First-principles data

DD-PBE0 on HSE06 geometries run on o-hafnium(IV) oxide (No. 29), Y_Hf–Ta_Hf complex, charge +1, spin 1/2, about C1 symmetry, nucleus: O with 3 Hf at 2.09 to 2.17 Å and 1 Y at 3.04 Å, 2.7 Å from the atom with the most spin (remark: the electron may be partly the host's own) finished: isotropic hyperfine interaction with the oxygen-17 nucleus = -7.32 MHz, A_dip(¹⁷O) (A∥ = A_iso + 2A_dip) = -8.59 MHz, ¹⁷O C_Q = 0.91 MHz, site spin magnetisation (Voronoi-cell integration) = 0.049 electrons
DD-PBE0 on HSE06 geometries run on monoclinic ZrO2 (P21/c), Ir on Zr's site, charge 0, spin 1/2, about C1 symmetry, nucleus: O with 1 Ir at 2.07 Å and 3 Zr at 2.19 to 2.32 Å, 2.07 Å from the atom with the most spin finished: isotropic hyperfine interaction with the oxygen-17 nucleus = -10.4 MHz, A_dip(¹⁷O) (A∥ = A_iso + 2A_dip) = -8.59 MHz, ¹⁷O C_Q = -4.22 MHz, site spin magnetisation (Voronoi-cell integration) = 0.049 electrons
DD-PBE0 on HSE06 geometries run on α-aluminum(III) oxide, N_O–Ge_Al complex, charge -1, spin 1/2, about C1 symmetry, nucleus: O with 3 Al at 1.82 to 1.98 Å and 1 Ge at 1.98 Å, 1.98 Å from the atom with the most spin, mean of 2 alike (remark: this charge is never the stable one) finished: isotropic hyperfine interaction with the oxygen-17 nucleus = -135 MHz, A_dip(¹⁷O) (A∥ = A_iso + 2A_dip) = -16.8 MHz, ¹⁷O C_Q = 2.21 MHz, site spin magnetisation (Voronoi-cell integration) = 0.104 electrons
DD-PBE0 on HSE06 geometries run on hexagonal lanthanum sesquioxide (No. 164), Cr_La defect, charge -1, spin 2, about C1 symmetry, nucleus: O with 3 La at 2.27 to 2.34 Å, 3.29 Å from the atom with the most spin finished: isotropic hyperfine interaction with the oxygen-17 nucleus = -1.54 MHz, A_dip(¹⁷O) (A∥ = A_iso + 2A_dip) = -0.49 MHz, ¹⁷O C_Q = 1.05 MHz, site spin magnetisation (Voronoi-cell integration) = 0.014 electrons
r2SCAN on HSE06 geometries run on hafnium zirconate (No. 7), Ta_Hf defect, polar orthorhombic phase, Hf and Zr in alternate (001) planes, charge -2, spin 1/2, about C1 symmetry, nucleus: O with 1 Hf at 2.06 Å, 2 Zr at 2.07 to 2.51 Å and 1 Ta at 2.10 Å, 2.1 Å from the atom with the most spin (remark: this charge is never the stable one; in a test radical the isotropic part was over 25% off the all-electron value) finished: isotropic hyperfine interaction with the oxygen-17 nucleus = -4.58 MHz, A_dip(¹⁷O) (A∥ = A_iso + 2A_dip) = -4.35 MHz